We ran DFT (r2SCAN) on Al on Pb's site in PbZrO3 (space group Pbam) (on the 4h site with 8 O neighbours at a mean 2.73 Å) (remark: this charge state isn't settled) and found that its distance between Al and its nearest neighbor O in the 0 charge state is 1.80 Å and its aluminum displacement from the lattice site in the 0 charge state is 0.72 Å.

We ran collision-limit rate theory on CCSD(T)//ωB97X-D3(BJ) on the protonolysis reaction InCl3(g) + CH3OH(g) → In(CH3O)Cl2(g) + HCl(g) (remark: the same calculation in ωB97M-V missed its lab check on rates; no saddle was found, and the real rate may be far lower) and found that its common logarithm of an upper bound on the second-order rate coefficient in cm³ molecule⁻¹ s⁻¹ at 100 °C in the infinite-pressure limit is -19.7, its common logarithm of an upper bound on the second-order rate coefficient in cm³ molecule⁻¹ s⁻¹ at 200 °C in the infinite-pressure limit is -17.5, its common logarithm of an upper bound on the second-order rate coefficient in cm³ molecule⁻¹ s⁻¹ at 300 °C in the infinite-pressure limit is -16.0 and its common logarithm of an upper bound on the second-order rate coefficient in cm³ molecule⁻¹ s⁻¹ at 400 °C in the infinite-pressure limit is -15.0.